Simulation summary

We ran r²SCAN on the (001) surface of Ag2RuF8 (C2/m) (ending in AgF2 over 2 F) and found that its shift of the outer Ag atoms toward the vacuum, relative to the slab midplane is -0.06 Å.
When the (100) surface of CsCl-type CaPd (half a layer of Ca termination above Pd) is calculated with r²SCAN, the shift of the outer Ca atoms toward the vacuum, relative to the slab midplane is -0.31 Å.
When the (100) surface of orthorhombic Ca₃MgPd₃ (Cmcm) (Ca₃MgPd₃ termination above Ca₃MgPd₃) is calculated with r²SCAN, the shift of the outer Mg atoms toward the vacuum, relative to the slab midplane is 0.03 Å and the shift of the outer Pd atoms toward the vacuum, relative to the slab midplane is -0.16 Å.
When the (001) surface of monoclinic BaCoTeO₆ (C2) (half a layer of Ba termination above 3 O) is calculated with r2SCAN+U, the shift of the outer Ba atoms toward the vacuum, relative to the slab midplane is -0.44 Å.
When the (101̄0) surface of 6H-ZnS (half a layer of ZnS termination above ZnS) is calculated with r²SCAN, the shift of the outer Zn atoms toward the vacuum, relative to the slab midplane is -0.52 Å and the shift of the outer S atoms toward the vacuum, relative to the slab midplane is 0.21 Å.
We ran r²SCAN on the (001) surface of TaW3 (Cmcm) (ending in TaW3 over TaW3) and found that its shift of the outer Ta atoms toward the vacuum, relative to the slab midplane is 0.00 Å and its shift of the outer W atoms toward the vacuum, relative to the slab midplane is -0.08 Å.
We ran r²SCAN on the (001) surface of Pd2Sn (Pnma) (ending in Pd over Sn) and found that its shift of the outer Pd atoms toward the vacuum, relative to the slab midplane is -0.22 Å.
When the (001) surface of orthorhombic CaY₂S₄ (Pnma) (S termination above Y) is calculated with r²SCAN, the shift of the outer S atoms toward the vacuum, relative to the slab midplane is -0.04 Å.
When the (100) surface of monoclinic Ca₂Al₂SiO₇ (P2₁) (half a layer of Ca termination above Ca) is calculated with r²SCAN, the shift of the outer Ca atoms toward the vacuum, relative to the slab midplane is -0.44 Å.
When the (100) surface of orthorhombic CaRhIn (Pnma) (Ca termination above In) is calculated with r²SCAN, the shift of the outer Ca atoms toward the vacuum, relative to the slab midplane is -0.19 Å.
We ran r²SCAN on the (110) surface of CrB-type ScGa (Sc termination above Ga) and found that its shift of the outer Sc atoms toward the vacuum, relative to the slab midplane is -0.35 Å.
We ran r2SCAN+rVV10 on the (011̄1) surface of trigonal Na₂(NH₃)₂B₁₂H₁₂ (P3̄m1) (half a layer of H termination above half a layer of H and H₂B) and found that its shift of the outer H atoms toward the vacuum, relative to the slab midplane is -0.02 Å.